DFT results

According to HSE06, defect complex V_O + 2 Cl near the heterointerface of an amorphous Al2O3 film on amorphous InGaZnO4 (0.6 Å into the amorphous Al2O3 from interface 1) (remark: one site in one model) has a net spin moment (charge state +2) of 0.00 μB. At the r²SCAN+rVV10//rev-vdW-DF2 level, the reaction SiBr2Cl2* → SiBrCl2* + Br* on Si-terminated C49-TiSi2(021) (axes a < c < b) (remark: the same calculation in rev-vdW-DF2 missed its lab check; the saddle is mainly another motion than the bond's breaking) shows an activation barrier from the adsorbed reactant of 0.59 eV and an energy of the transition state relative to the gas-phase reactant of 0.18 eV. According to r2SCAN, substitutional Mg on the In sublattice at an anti-phase boundary on (110) in cubic indium phosphide [F-43m, cubic] (after sliding sideways from the ideal structure, charge -1) has a Bader charge of Mg (on the site nearest the fault plane) of 1.58 e, a distance from Mg to its nearest atom (on the site nearest the fault plane) of 2.497 Å, a Bader charge of Mg (far from the fault) of 1.62 e and a distance from Mg to its nearest atom (far from the fault) of 2.525 Å. At the optB88-vdW//rev-vdW-DF2 level, atomic O adsorbed on Mo(110) precovered with 7.1 C per nm² (1.12 nm² cell) (remark: the same calculation in rev-vdW-DF2 missed its lab check on clean surfaces; the surface itself rearranges; the layer rearranges into a lower form than its reference; the layer has a lower arrangement that the search missed; the search may have missed a lower arrangement of the layer; may include a further rebuilding of the surface) shows a formation energy (against H2O(g) and H2(g)) of -2.03 eV and a change in adsorption energy from the clean surface (positive if weaker) of -0.12 eV. According to optB88-vdW//rev-vdW-DF2, SiCl2 on Ni-terminated δ-Ni2Si(100), indexed with b < a < c (remark: the same calculation in rev-vdW-DF2 missed its lab check) has an adsorption energy (negative if bound) of -2.56 eV and a formation energy (against HCl(g), SiH4(g) and H2(g)) of -2.81 eV. At the rev-vdW-DF2 level, the reaction Mo((CH3)3CN)2(N(CH3)2)2(NH2)* → Mo((CH3)3CN)2(N(CH3)2)2* + NH2* on Mo/N-terminated β-Mo2N(001) shows a Mo-N distance in the transition state (breaking bond) of 2.87 Å, a magnitude of the transition state's imaginary frequency (rigid slab) of 210 cm-1, a net Bader charge on the adsorbate in the transition state of -1.56 e and a zero-point correction to the forward barrier of -0.04 eV. According to r2SCAN, the W(i) defect in hexagonal gallium nitride (net spin 1 μB at charge +1 and 0 μB at charge 0) (remark: the same atoms are lower as another defect; such values missed their lab check) has an emission width at 0 K (hole capture at charge 0) of 0.34 eV. At the r²SCAN+rVV10 level, bilayer PtSe2 (antiparallel, AbC AcB stacking) (at -4% biaxial strain, sites lettered from the bottom, anions in capitals) (remark: not checked against measurements) shows a valence band maximum relative to the vacuum above (at 0.23 of the way from Γ to K) of -5.472 eV, a share of the valence band maximum on layer 1 from the bottom of 55 %, a share of the valence band maximum on layer 2 from the bottom of 45 %, a conduction band minimum relative to the vacuum above (at 0.73 of the way from Γ to K) of -4.532 eV, a share of the conduction band minimum on layer 1 from the bottom of 34 % and a share of the conduction band minimum on layer 2 from the bottom of 66 %. At the r²SCAN-D4//PBE0-D3(BJ) level, the gas-phase reaction AsH2Et → AsH3 + C2H4 (remark: not checked against measurements) shows a reaction enthalpy at 298 K of 102.8 kJ/mol. According to PBEsol, hexagonal wurtzite GaN having Zn on 12.5% of its cation sites and compensating vacancies on 4.17% of its N sites (stress-free, one quasi-random Ga42Zn6N46 cell, single domain) (remark: not checked against measurements) has an elastic constant C11 of 295 GPa, an elastic constant C12 of 115 GPa, an elastic constant C13 of 87 GPa, an elastic constant C33 of 328 GPa and an elastic constant C44 of 76 GPa. At the transition-state theory on r²SCAN+rVV10 level, the reaction Ru(EtCp)(NC4H4) → Ru(EtCp)* + NC4H4* (Ru(EtCp)(NC4H4) = (ethylcyclopentadienyl)(pyrrolyl)ruthenium) at a full inhibitor layer of (dimethylamino)trimethylsilane (bound by SiMe3(NMe2) → SiC5H14N* + ½ H2; 1.9 per nm²), less one molecule per cell, on bare ruthenium(0001) (1.57 nm² cell, gas at 10 Pa) (remark: not checked against measurements; from a constrained structure, not a true saddle; with estimated vibrations) shows a Arrhenius activation energy of the reaction from the adsorbed state (250 °C) of 0.94 eV, a log10 of the prefactor of the reaction from the adsorbed state in s⁻¹ (250 °C) of 13.1, a log10 of the rate constant of the reaction from the adsorbed state in s⁻¹ (250 °C) of 4.0, a log10 of the reverse rate constant in s⁻¹ (250 °C) of 3.0 and a log10 of the forward rate per site in s⁻¹, ignoring the reverse reaction (250 °C) of 3.8. According to transition-state theory on PBE0-D3(BJ), the gas-phase reaction GeMe3(NHtBu) → GeMe3(NH2) + Me2C=CH2 (remark: not checked against measurements) has a log10 of the high-pressure rate constant in s⁻¹ (200 °C) of -16.3, a log10 of the high-pressure rate constant in s⁻¹ (300 °C) of -11.1 and a log10 of the high-pressure rate constant in s⁻¹ (400 °C) of -7.5.